Within r2SCAN with HSE06 band edges, a P_Ga center in Sr3Ga2P4 (#15) (at the chemical potential limit most favorable to the defect) (remark: further charges may be stable) is found to have a formation energy with Fermi level at valence band top (charge +2) of 0.12 eV, a formation energy with Fermi level at valence band top (charge +1) of 0.74 eV, a formation energy with Fermi level at valence band top (charge 0) of 1.24 eV, a formation energy with Fermi level at valence band top (charge -1) of 2.74 eV and a formation energy with Fermi level at valence band top (charge -2) of 4.02 eV.